Simulation summary

aqueous-phase Si–C scission by HF in the Si(OH)F2-CH2SiH3 cluster model of SiC or SiCO, plus 3 explicit H2O, etchant conc. 1 M, proceeding associatively on a path other than the lowest found by ωB97M-V/C-PCM//B3LYP-D4 (remark: this method missed its lab check) → maximum Gibbs energy rise from the reactants or any minimum to a later transition state at 25 °C 152.6 kJ mol⁻¹
Si–N bond cleavage by aqueous OH⁻ in the silicon nitride cluster model Si(OH)3-NH2, 1 further explicit water, etchant at 1 mol/L, associative path by ωB97M-V/C-PCM//B3LYP-D4 (remark: this method missed its lab check; with so few waters the separated reactants lie too high, so the etchant seems too reactive; ωB97M-V's Si-N barriers are far below those from measured etch rates) → maximum Gibbs energy rise from the reactants or any minimum to a later transition state at 25 °C 39.2 kJ mol⁻¹, log10 of the pseudo-first-order Eyring rate constant per bond in s⁻¹ at 25 °C and 1 mol/L etchant 5.9